Cu(111) (clean surface), reaction [CH2O3S]H* + RuO4 → [CH2O3S]ORuO2(OH)* at a full inhibitor layer of methanesulfonic acid (bound by MeSO3H → CH3SO3* + ½ H2; 5.4 per nm²), 1.48 nm² of surface per supercell
functional: rev-vdW-DF2//r2SCAN+rVV10
remark: not checked against measurements; an unconfirmed saddle; the reference layer relaxed to a lower form
TS energy relative to separated reactants: 0.89 eV

a stack of α-In2Se3-type Ga2Se3 (fourfold side down), α-In2Se3-type Ga2Se3 (fourfold side down) and α-In2Se3-type Ga2Se3 (fourfold side up) (bottom to top) in AbBcA BaAcB AcBbA stacking, sites lettered from the bottom, anions in capitals
functional: rev-vdW-DF2
remark: not checked against measurements; rough, as the gap is nearly or fully closed
interlayer binding energy per interface: 17.50 meV Å⁻²
potential step ΔV (upper minus lower vacuum): -810.6 mV
OOP 2D polarization (positive when pointing up): -7.177 pC/m

cyclic C(CH2CH3)CH2CH2CHCH adsorbed on Al-terminated RuAl(100)
functional: RPBE//rev-vdW-DF2
remark: the same calculation in rev-vdW-DF2 missed its lab check
formation energy relative to CH4(g) and H2(g): 7.20 eV

underdense amorphous InGaZnO4 of density 5.53 g/cm³, O atom (bonded to 1 In and 3 Zn; 2.84 Å from the defect) at an O vacancy (charge 0; the missing O was bonded to 1 In, 1 Ga and 1 Zn; nearest metals Zn at 2.2 Å, In at 2.2 Å, Ga at 2.6 Å, Zn at 3.2 Å and Zn at 3.3 Å)
functional: DFT-r2SCAN
remark: such values missed their lab check; a learned potential made the glass; it may ionize in a larger cell
C_Q (e²qQ/h) of ¹⁷O: 2.94 MHz
EFG tensor asymmetry: 0.86

Al substituting for Ir at the coincidence interface of IrAl(110) with Ta-terminated WC-type TaN(0001), substituting on the most open Ir site, one antisite atom per 1.14 nm², matched at 9:16 surface cells, rotated by 5.9°, TaN strained by -0.4% and -4.2%
functional: DFT-r2SCAN
remark: not checked against measurements; an idealized interface, with no sites tried inside the TaN
solute segregation energy, referenced to a substitutional site in bulk IrAl (negative values favour segregation): -0.09 eV

OH-terminated α-cristobalite SiO2(101) bearing 4.9 single Si–OH groups per square nanometer, Mo atom (in CH3Cl3MoO; bonded to O and 3 Cl, and to 2 O of the surface) of the adsorbed product of the step O-MoCl4* + MeOH → O-MoCl3(OMe)* + HCl (earlier: MoCl5 binds at O-H and loses Cl as HCl), adsorption density 0.61 nm⁻²
functional: r2SCAN ΔSCF on r2SCAN+rVV10 geometries
remark: not checked against measurements; the product may have lower forms; about the mean of a spin-split line; functionals disagree widely; less sure for a transition metal in a compound
core-level Mo 3d5/2 binding-energy shift (relative to Mo bonded to 6 C in gaseous hexacarbonylmolybdenum): 3.33 eV
initial-state part of the Mo 3d5/2 shift (relative to Mo bonded to 6 C in gaseous hexacarbonylmolybdenum): 3.87 eV
final-state (screening) part of the Mo 3d5/2 shift (relative to Mo bonded to 6 C in gaseous hexacarbonylmolybdenum): -0.54 eV

gallium phosphide (space group F-43m, No. 216), B on Ga's site at the intrinsic stacking fault on (111), in the q = 0 charge state
functional: r2SCAN (VASP)
relaxation volume Ω_rel in the bulk-like region distant from the fault: -20.6 Å^3

bare GaN(10-10), C atom (in C5H7O2; bonded to O and 2 C; one of 2 alike) of reacted acetylacetone (enol) (split into C5H7O2 (on Ga) and H (on N)), coverage 1.01 per nm²
functional: r2SCAN ΔSCF on r2SCAN+rVV10 geometries
remark: not checked against measurements; other products may be lower
initial-state part of the C 1s shift (relative to C bonded to O and 2 C in gaseous Hacac, 1.31, 1.38 and 1.49 Å from its heavy neighbours): 0.71 eV

the reaction BN* → B* + N* on Ni/Si-terminated NiSi(111)
functional: rev-vdW-DF2
remark: not checked against measurements
reaction energy relative to isolated adsorbed species, without coadsorbate interactions: 0.40 eV

amorphous In-Ga-Zn oxide (In:Ga:Zn = 1:3:2), Zn atom (bonded to 4 O; 3.35 Å from the defect) at interstitial H (charge -1; as a hydroxyl; nearest metals Ga at 2.5 Å, Zn at 2.5 Å, Ga at 2.6 Å, In at 3.0 Å and Zn at 3.4 Å)
functional: DFT-r2SCAN
remark: not checked against measurements; a learned potential made the glass; metals trap two of the electrons, and in HSE06 such forms are almost never as stable as charge +1; without the cell's charged background, about 0.2 eV higher per unit of positive charge; with the core hole its sign may differ
Zn 1s binding energy shift without final-state effects, relative to the Zn average in the defect-free film: 0.11 eV
Zn 1s binding energy shift in the initial-state approximation, relative to the same atom without the defect: 0.06 eV

atomic F adsorbed on hydroxylated rutile SnO2(110), with 4.7 terminal OH and 4.7 bridging OH per nm², coverage 0.78 per nm²
functional: rev-vdW-DF2//r2SCAN+rVV10
remark: not checked against measurements; depends on the slab's thickness; at best metastable, as a reacted form is lower in r2SCAN+rVV10
energy of adsorption, negative when adsorption is favorable: -1.49 eV
E_ads (vs. ½ F2): -0.31 eV

benzene adsorbed on hydroxylated α-Al2O3(0001), with 15.3 bridging OH per nm², molecularly adsorbed at 0.73 per nm²
functional: HSE06-D3//r2SCAN+rVV10
remark: not checked against measurements
energy of adsorption, negative when adsorption is favorable: -0.56 eV

reaction AgCl(C2H4)(g) + e⁻ → Ag(C2H4)(g) + Cl⁻(g)
functional: B2GP-PLYP-D3(BJ)//ωB97X-D3(BJ)
remark: not checked against measurements
0 K thermochemical threshold energy: 0.65 eV

In-Ga-Zn oxide (amorphous, 1:1:4 metal atomic ratio), O atom (bonded to 2 In and 1 Ga; to 3 In and 1 Ga without the defect; 2.18 Å from the defect) at an O vacancy (charge +2; the missing O was bonded to 1 In, 1 Ga and 1 Zn; nearest metals Ga at 1.9 Å, In at 2.1 Å, Zn at 2.3 Å, Zn at 3.2 Å and Zn at 3.3 Å)
functional: DFT-r2SCAN
remark: such values missed their lab check; a learned potential made the glass; includes a lasting rearrangement of the glass
C_Q (e²qQ/h) of ¹⁷O: 4.18 MHz
EFG tensor asymmetry: 0.12

zinc-blende SiGe (space group F-43m), Tc on Si's site, an ordered alloy, net spin 2 μB at charge +1 and 1 μB at charge 0
functional: HISS
remark: such barriers missed their lab check, and real ones can be far lower
classical activation energy for electron capture at charge +1, from the CC diagram: 2.31 eV
height of the crossing point above the initial-state minimum in the configuration coordinate diagram, hole capture at q = 0: 0.11 eV
Marcus activation energy for hole capture by the defect in charge state 0: 0.08 eV

In in place of one Si atom 5.1 Å below the Si-terminated PtSi(011) surface, axes b < a < c
functional: rev-vdW-DF2
remark: this method missed its lab check on pure metals
substitutional incorporation energy (In source: gaseous InH3 minus 3/2 H2, Si sink: crystalline Si): -1.45 eV

Si dangling bond (backed by three O) near the interface of nitrided SiO2 on Si0.75Ge0.25(110) strained to Si, 6.1 Å from interface 1 on the amorphous SiO2 side
functional: DFT-HSE06
remark: one site in one model; this method missed its lab check
mass-weighted distortion ΔQ (+1/0): 3.7 amu^½ Å

gas-phase ligand exchange Si(CH3)3(N(CH3)2) + Zn(C2H5)2 → Si(CH2CH3)(CH3)3 + Zn(N(CH3)2)(C2H5)
functional: ωB97X-D3(BJ)
new Si–C bond length in the first product: 1.88 Å
Mayer bond index for the Si-C bond formed in the first product: 1.07
Hirshfeld partial charge on the Si atom of the first product: 0.38 e
newly formed Zn–N bond distance in product 2: 1.82 Å
Mayer bond order of the new Zn-N bond in the second product: 0.98
Hirshfeld partial charge q(Zn) in the second product: 0.50 e

LaF3 (0001), reaction La(hfac)* + F* + Hhfac(g) → La(hfac)2* + HF(g) at a top La atom (originally bonded to 9 F), periodic surface cell, 1.33 nm² in area
functional: r2SCAN+rVV10
remark: not checked against measurements; a state may be metastable
ligand-uptake reaction energy: -0.32 eV

HfCl4 adsorbed on TiN(111) terminated by a complete O layer on the sites of the next N layer, molecularly adsorbed at 1.08 per nm²
functional: rev-vdW-DF2
remark: not checked against measurements; an idealized termination; at best metastable, as a reacted form is lower in r2SCAN+rVV10
energy of adsorption, negative when adsorption is favorable: -0.40 eV

gaseous Si(OH)(OMe)3, name: hydroxytrimethoxysilane
functional: ωB97M-V without VV10//ωB97X-D3(BJ)
molecular dipole moment: 0.33 D

the gas-phase dissociative ionization e⁻ + SnH2(thf) → SnH(thf)⁺ + H + 2 e⁻, thf: tetrahydrofuran
functional: ωB97M-V//ωB97X-D3(BJ)
remark: not checked against measurements
0 K thermochemical threshold energy: 8.49 eV

P42/nmc tetragonal HfO2 containing 6.25% lanthanum and 6.25% tantalum on the metal sites, zero external stress, random alloy modelled by one Hf28La2Ta2O64 SQS
functional: r2SCAN+rVV10
remark: this method missed its lab check; the tetragonal cell is distorted, and is tetragonal only on average
mean static relative permittivity at constant strain: 34.8
minimum principal value of the static relative permittivity tensor at fixed strain: 20.5
middle eigenvalue of the static dielectric tensor at fixed strain: 39.2
highest principal static relative permittivity at constant strain: 44.7

ligand substitution [Pt(H2O)4]²⁺ + C2H3O2⁻ ⇄ [Pt(C2H3O2)(H2O)3]⁺ + H2O in aqueous medium, ligand, in any protonation state: acetate
functional: r2SCAN-D4/SMD//B3LYP-D4 with no outer waters
remark: the same calculation in ωB97M-V/SMD missed its lab check; the method's mean absolute error on like measurements is 8.8 log units
log10 of the association constant at 25 °C: 18.0

AB-type thermal Ru ALD on Ru(10-15) (A = Ru(EtPh)(chd), B = NH3), doses: 10 Pa for 2 s then 100 Pa for 10 s, with 5 s purges, PhEt: ethylbenzene, chd: 1,3-cyclohexadiene
functional: a mean-field microkinetic model on optB88-vdW//rev-vdW-DF2 (worse than guessing on published processes)
remark: this model missed its lab check; every site acts as a step edge in the model; the precursor already loosens a ligand as it lands; the model has no sink for the precursor's carbon, so any that stays limits growth; unlimited, CVD-like growth from an endless supply of gas, with solid C favoured
net GPC (Ru, 200 °C): 9.0 atoms/nm²
net GPC (Ru, 300 °C): 1400 atoms/nm²
net GPC (Ru, 400 °C): 4300 atoms/nm²

the product complex of the gas-phase ligand exchange B(CH3)3 + AlCl3 → BCl(CH3)2 + Al(CH3)Cl2, singlet
functional: PW6B95-D3(BJ)//ωB97X-D3(BJ)
remark: not checked against measurements
enthalpy at 298 K with respect to the infinitely separated reactants: -4.2 kJ mol⁻¹

gaseous WO2(OiPr)2, name: diisopropoxodioxotungsten
functional: r2SCAN-D4//ωB97X-D3(BJ)
remark: not checked against measurements
vertical ionization energy: 9.66 eV
adiabatic ionisation energy: 9.50 eV
adiabatic electron affinity (AEA): 0.70 eV
vertical detachment energy (VDE) of the anion: 1.94 eV

4H-silicon carbide (space group P63mc, No. 186), F on the C site paired with Ti on the Si site (F_C–Ti_Si), 4H polytype, charge -1, C1 symmetry, atom: the defect's F, with 1 Si and 1 Ti as neighbours
functional: PBEsol at r2SCAN's lattice
Einstein frequency along the stiffest axis (all other atoms fixed): 676 cm^-1

hydroxylated β-Ga2O3(010) bearing 5.8 terminal OH and 5.8 μ-OH per nm², band of the O-H stretch of OH bonded to Ga (4 modes per cell), computational cell 1.4 nm² in area
functional: rev-vdW-DF2
remark: such values missed their lab check in r2SCAN+rVV10
intensity-weighted harmonic frequency ΣI_iω_i/ΣI_i: 3666 cm^-1

bare Ir(111) slab, surface Ir atom (bonded to H and 9 Ir; level with the adsorbate-free surface's top heavy atom) beside the adsorbed product of the step Me* → CH2* + H* (earlier: Me is adsorbed alone), adsorption density 0.98 nm⁻²
functional: PBEsol ΔSCF on r2SCAN+rVV10 geometries
remark: the product may have lower forms
E_B(Ir 4f7/2) (E_F = 0, calibrated to one experimental line): 60.37 eV
Ir 4f7/2 core-level shift with respect to the substrate line: -0.43 eV

vacant N site near the junction of Si3N4 with the (111) surface of Si, distance to interface 2 = 5.1 Å, in a-Si3N4, Si coordination number 3
functional: DFT-r2SCAN
remark: one site in one model; a metastable level in HSE06; not converged with the cell's size; the same calculation in HSE06 missed its lab check
0/-1 CTL with respect to the VBM of Si: 0.23 eV

fluorinated silicate glass (SiOF) containing 7 at.% F (Si36F8O68 cell), reaction Si-O + HCl → Si-Cl + H-O of one molecule with one Si-O bond, one bond chosen as representative, 1.6 Å long, coordination 3 O + 1 F at the attacked Si and 2 Si at the leaving O, angle at that O 136°
functional: PBE0-D3(BJ) on r2SCAN+rVV10 geometries
remark: the same calculation in r2SCAN+rVV10 missed its lab check on reaction energies; the glass is a bond-switching model
ΔE_r with respect to the isolated gas molecule and the empty glass host (exothermic if < 0): 0.67 eV